Simulation summary

| compound | system | functional | remark | result |
|---|---|---|---|---|
| one P atom on free-standing monolayer 1H-MoS$_{2}$ with two S vacancies, one in each face and as close as they can be | at the landing position | r2SCAN+rVV10 | - | computed Γ-point energy gap E$_{g}$ in a supercell with 79 sheet atoms 0.73 eV |
| one Se atom on free-standing monolayer 1H-WS2 with two S vacancies, one in each face and as close as they can be | where it lands | r2SCAN+rVV10 | - | computed Γ-point energy gap E$_{g}$ in a supercell with 79 sheet atoms 1.48 eV |
| single H$_{2}$ molecule + free-standing monolayer h-BN with an 16-atom, four-ring pyrene-shaped pore and 10 rim atoms each terminated by one H | physisorbed, upper face of a relaxed defect with inequivalent sides | r2SCAN+rVV10 | - | computed Γ-point energy gap E$_{g}$ in a supercell with 122 sheet atoms 5.05 eV |
| one S atom on free-standing monolayer 1H-MoS2 with two S vacancies, one in each face and as close as they can be | where it lands | r2SCAN+rVV10 | - | computed Γ-point energy gap E$_{g}$ in a supercell with 79 sheet atoms 1.25 eV |
| one P atom on free-standing monolayer h-BN with a four-atom hole (one N and its three neighbours) | at its deepest site | r2SCAN+rVV10 | bonds of the sheet break open | computed Γ-point energy gap E$_{g}$ in a supercell with 68 sheet atoms 0.48 eV |